rev-vdW-DF2//r2SCAN+rVV10 predicts that the reaction Co(C5H5)(CO)* → Co(C5H5)* + CO* (further dissociation; following CoCp(CO)2 → Co(C5H5)(CO)* + CO*; the grafted Co is bonded to three Al of the surface) on Al(111) clean surface (1.10 nm² cell) (remark: not checked against measurements) has a reaction energy of 0.38 eV and a reaction energy (to the product, at the best site found) of 0.09 eV.